compound  symmetry  case  observed  theory  result
LiMo2O4  P4122  -  -  r²SCAN+U  ρ 5.23 g/cm³; decomposition energy (negative if stable) 34 meV atom⁻¹
PtYZn2  Cmcm  -  -  r2SCAN  ρ 9.46 g/cm³
LaNaO2  C2/m  -  -  r2SCAN  ρ 4.90 g/cm³; decomposition energy (negative if stable) 20 meV atom⁻¹; E_coh 5.54 eV per atom
InLiN4Si2  Pc  -  -  r2SCAN  ρ 4.48 g/cm³; decomposition energy (negative if stable) -4 meV atom⁻¹; E_coh 5.08 eV per atom
FeMoO12S3  R3  -  -  r2SCAN  ρ 3.20 g/cm³; decomposition energy (negative if stable) 17 meV atom⁻¹; E_coh 4.65 eV per atom
LiSrF3  Pm-3m  -  -  r2SCAN  ρ 4.53 g/cm³; E_coh 4.97 eV per atom
HNiO2  C2/c  -  HNiO2 (β): density 4.6 g/cm³  r2SCAN  ρ 4.54 g/cm³; E_coh 4.23 eV per atom
AlBCu2S4  Pc  -  -  r²SCAN+rVV10  ρ 3.80 g/cm³; decomposition energy (negative if stable) 13 meV atom⁻¹; E_coh 4.53 eV per atom
BF4Rb  F-43m  -  -  PBE  ρ 1.31 g/cm³; decomposition energy (negative if stable) 61 meV atom⁻¹; E_coh 4.91 eV per atom
Gd2Ni  I4/mcm  -  -  r2SCAN  ρ 8.52 g/cm³; decomposition energy (negative if stable) 47 meV atom⁻¹; E_coh 4.40 eV per atom; N(E_F) 0.74 per eV per atom
L21 Cu2InZr  -  -  -  PBE  ρ 8.28 g/cm³; decomposition energy (negative if stable) -36 meV atom⁻¹; E_coh 4.13 eV per atom; N(E_F) 0.35 per eV per atom
tetragonal SeTl  -  -  density 8.15 g/cm³ (tetragonal)  r²SCAN+rVV10  ρ 8.32 g/cm³; decomposition energy (negative if stable) -26 meV atom⁻¹; E_coh 2.90 eV per atom
chalcopyrite BCuS2  -  -  -  PBE  ρ 4.02 g/cm³; decomposition energy (negative if stable) -25 meV atom⁻¹; E_coh 4.32 eV per atom
Ag2P2Si  I-42d  -  -  r²SCAN+rVV10  ρ 5.60 g/cm³; decomposition energy (negative if stable) -5 meV atom⁻¹; E_coh 3.76 eV per atom
cubic double perovskite O6ScSr2Ta  -  -  -  PBE  ρ 6.09 g/cm³; E_coh 6.60 eV per atom
Ga3Ni2RuY3  P-62m  -  -  r2SCAN  ρ 7.10 g/cm³; E_coh 4.64 eV per atom; N(E_F) 0.70 per eV per atom
AgBiCs2  Cmcm  -  -  PBE  ρ 5.25 g/cm³; decomposition energy (negative if stable) -60 meV atom⁻¹; E_coh 1.96 eV per atom
MoO3  Pm-3m  spin-unpolarized  MoO3 (Pnma): density 4.7 g/cm³ (298 K); MoO3 (orthorhombic, Pnma): cohesive energy 2136 kJ/mol (atomization energy at 0 K)  r²SCAN+rVV10  ρ 4.41 g/cm³; E_coh 5.61 eV per atom
CaGe2NaZn2  P-3m1  -  -  r2SCAN  ρ 4.57 g/cm³; decomposition energy (negative if stable) 45 meV atom⁻¹; N(E_F) 0.48 per eV per atom
C2I  Pmma  -  -  r²SCAN+rVV10  ρ 4.33 g/cm³; E_coh 5.58 eV per atom; N(E_F) 0.18 per eV per atom
K2O12Sr2W3  P1  -  -  r2SCAN  ρ 4.47 g/cm³; decomposition energy (negative if stable) 75 meV atom⁻¹; E_coh 5.96 eV per atom
Bi5Br9F6  P31m  -  -  PBE  ρ 5.37 g/cm³; decomposition energy (negative if stable) 45 meV atom⁻¹; E_coh 2.99 eV per atom
Hf2HgS  R-3m  -  -  r2SCAN  ρ 12.60 g/cm³; decomposition energy (negative if stable) 64 meV atom⁻¹; E_coh 4.88 eV per atom; N(E_F) 0.50 per eV per atom
orthorhombic MgC2O4·2H2O  -  -  -  r²SCAN+D3  ρ 1.93 g/cm³; decomposition energy (negative if stable) 39 meV atom⁻¹
PbPt2  Fd-3m  -  -  r2SCAN  ρ 17.29 g/cm³; decomposition energy (negative if stable) 43 meV atom⁻¹; E_coh 4.89 eV per atom; N(E_F) 0.44 per eV per atom
MgPb5  P4/mmm  no spin  -  r2SCAN  ρ 9.97 g/cm³; E_coh 2.65 eV per atom; N(E_F) 0.47 per eV per atom
LaSbTe  P4/nmm  -  -  PBE  ρ 6.82 g/cm³; decomposition energy (negative if stable) -85 meV atom⁻¹; E_coh 4.39 eV per atom; N(E_F) 0.25 per eV per atom
elpasolite F6KRb2Y  Fm-3m  -  -  r2SCAN  ρ 3.39 g/cm³; decomposition energy (negative if stable) 37 meV atom⁻¹; E_coh 4.72 eV per atom
Mo6OsAs  Pm-3  -  -  PBE  ρ 11.32 g/cm³; decomposition energy (negative if stable) 70 meV atom⁻¹; E_coh 6.17 eV per atom; N(E_F) 0.72 per eV per atom
As4Cd3Li6  R3m  -  -  r2SCAN  ρ 4.61 g/cm³; E_coh 2.50 eV per atom
Au2CsCuS2  Cmcm  -  -  r²SCAN+rVV10  ρ 6.87 g/cm³; E_coh 3.61 eV per atom
In2LiMg2Pt  F222  -  -  PBE  ρ 6.67 g/cm³; decomposition energy (negative if stable) 92 meV atom⁻¹; E_coh 2.82 eV per atom; N(E_F) 0.41 per eV per atom